Computed values

At the DFT-r2SCAN level, a zinc substitutional on tantalum in anosovite-type Ta3N5 (site 8f (6 × N, mean bond length 2.09 Å)) (remark: this charge state isn't settled) shows a distance between Zn and its nearest neighbor N in the +1 charge state of 1.94 Å, an off-centre displacement of the Zn atom at charge +1 of 0.25 Å, a distance between Zn and its nearest neighbor N in the 0 charge state of 1.94 Å and an off-centre displacement of the Zn atom at charge 0 of 0.24 Å.